DFT results

B bulk diffusion in W (bcc) by r²SCAN (remark: this method missed its lab check) => excess energy of B on a substitutional site over the most favorable B configuration there 0.60 eV, relative stability of the B interstitial (energy above the lowest-energy B state there) 0.00 eV